Computed values

crystal  symmetry  method  result
Ca5La  P4/mmm  r2SCAN  mean Bader basin volume (Ca) 36.4 Å³; mean Bader basin volume (La) 73.0 Å³
Sr3Zn3In2  Cmcm  r2SCAN  elastic constant (C11) 62.3 GPa; elastic constant (C12) 35.8 GPa; elastic constant (C13) 22.9 GPa; elastic constant (C22) 52.9 GPa; elastic constant (C23) 21.4 GPa; elastic constant (C33) 56.7 GPa
BaPd5Si3  Cmcm  r2SCAN  mean Bader basin volume (Ba) 25.2 Å³; mean Bader basin volume (Pd) 18.5 Å³; mean Bader basin volume (Si) 14.2 Å³
Cu6Zn2Ge  P-1  r2SCAN  width of hyperbolic range 0.00 eV; mean interband ε2 from 800 to 2500 nm 50
C22H28Cd2Cl2N4O6  P-1  r2SCAN+rVV10  elastic constant (C11) 16.2 GPa; elastic constant (C12) 5.2 GPa; elastic constant (C13) 8.8 GPa; elastic constant (C22) 25.4 GPa; elastic constant (C23) 9.6 GPa; elastic constant (C33) 28.6 GPa
C14H16N2O2  P21  r2SCAN+rVV10  electron density of states mass 8.2 m_e; effective density of conduction states at 300 K 5.9e+20 per cm³; distance to the next conduction band 0.00 eV; hole mass 26 m_e; hole density of states mass 13 m_e; effective density of valence states at 300 K 1.1e+21 per cm³
Sr4MgZn2  R-3m  r2SCAN  field gradient Vzz (Mg) 0.12 ×10²¹ V/m²; field gradient's asymmetry (Mg) 0.00; quadrupole coupling size (Mg) 0.557 MHz; highest NQR line (Mg) 0.167 MHz; field gradient Vzz (Zn) 0.79 ×10²¹ V/m²; field gradient's asymmetry (Zn) 0.00
rutile-type ruthenium oxide  -  r2SCAN  mean Bader basin volume (Ru) 10.7 Å³; mean Bader basin volume (O) 10.4 Å³
C9H8CuN4O3  P-1  r2SCAN+rVV10  nearest neighbours (Cu–O) 1.95 Å
RuSbTe  P21  r2SCAN  mean Bader basin volume (Ru) 18.0 Å³; mean Bader basin volume (Sb) 23.5 Å³; mean Bader basin volume (Te) 25.6 Å³
YMnAlO5  Pbam  r2SCAN+U  volume 10.5 Å³/atom
CaIn2  Imma  r2SCAN  reflectance (450 nm) 66 %; reflectance (550 nm) 61 %; reflectance (633 nm) 60 %; reflectance (650 nm) 59 %